Simulation summary

Compound	Case	Functional	Remark	Result
an isolated pair of neutral Tc and Re atoms	lowest electronic state found, relative to the separate atoms	scalar-relativistic LDA	not checked against measurements; lacks spin-orbit coupling, which matters here	interaction energy at a separation of 1.8 Å -5.067 eV; interaction energy at a separation of 2 Å -6.045 eV
an isolated pair of neutral Hf and Tl atoms	lowest electronic state found, relative to the separate atoms	scalar-relativistic PBE0	not checked against measurements; lacks spin-orbit coupling, which matters here	interaction energy at a separation of 2 Å 4.713 eV; interaction energy at a separation of 2.2 Å 1.291 eV; interaction energy at a separation of 2.4 Å -0.348 eV; interaction energy at a separation of 2.6 Å -1.126 eV
Hf + Hg system (two neutral atoms in free space)	lowest electronic state found, relative to the separate atoms	scalar-relativistic MP2	not checked against measurements; lacks spin-orbit coupling, which matters here	interaction energy at a separation of 1.1 Å 196.7 eV; interaction energy at a separation of 1.2 Å 126.2 eV; interaction energy at a separation of 1.3 Å 82.27 eV; interaction energy at a separation of 1.4 Å 54.29 eV; interaction energy at a separation of 1.5 Å 36.20 eV; interaction energy at a separation of 1.6 Å 24.35 eV